First-principles data

Crystal & Case & Theory & Remark & log10(reaction probability per collision from the gas) at 300 °C, site blocking by the layer ignored \\
\hline
the reaction CH3CH(CH3)OH* → CH3C(CH3)OH* + H* on Mo(110) precovered with 5.3 I per nm² & 1.12 nm² cell & harmonic transition-state theory on RPBE//rev-vdW-DF2 & the layer rearranges into a higher form than its reference, and a lower one may exist; may be too fast, as any rise to the separated fragments isn't counted & -26.1 \\